Formula, System, Method, Remark, Single stable charge state over the full range of EF in the Si gap [e]
a regular Si-Si bond near the interface of SiO2 on Si(001) (model 3), "1.5 Å into the Si from interface 1, at a site bonded to 1 O + 3 Si", TASK, one site in one model; shallow levels aren't counted, 0.00
Si4O5N2/Si(001), "Si dangling bond (backed by three Si, a centre of the Pb family) with added H near the interface, 0.9 Å into the Si from interface 1", r2SCAN, one site in one model; shallow levels aren't counted; a lower structure may be missing, 0.00